first transition state for cleavage of the Si-N bond in the silicon nitride cluster model Si(OH)3-NHSiH3 by aqueous HF2⁻, 1 further explicit water, etchant at 1 mol/L, associative path; at this point: Si-F forms by B3LYP-D4/C-PCM -> Si-N distance (bond to the leaving group) 1.715 Å, magnitude of the imaginary frequency 108 cm-1, Si-F distance (forming bond) 2.168 Å, angle between the forming bond and the bond to the leaving group 81 degrees
fifth intermediate in the aqueous cleavage of the Si-N bond of Si(NH2)2-NH in the ring Si(NH2)2NH(SiH2NH)3 (a cluster model of silicon nitride) by water (helped by H3PO4), 3 further explicit waters, etchant at 1 mol/L, associative path; at this point: adduct by B3LYP-D4/C-PCM -> Si-N distance (bond to the leaving group) 1.754 Å, Si-O distance (new bond) 1.661 Å, angle between the new bond and the bond to the leaving group 118 degrees
first intermediate in the aqueous cleavage of the Si-N bond of Si(OSiH3)(NH2)2-NHSiH3 (a cluster model of silicon oxynitride) by HO2⁻ (keeping its O-O bond), 3 further explicit waters, etchant at 1 mol/L, associative path; at this point: adduct by B3LYP-D4/C-PCM -> Si-N distance (bond to the leaving group) 1.742 Å